Calculated properties

Y4CoPd (space group No. 15), (001) surface plane, film 7.6 angstroms in thickness | DFT-r2SCAN | WF: 2.9 eV
TaPtZn2 (space group No. 99), (110) surface plane, film 8.0 angstroms in thickness | DFT-PBEsol | WF: 4.6 eV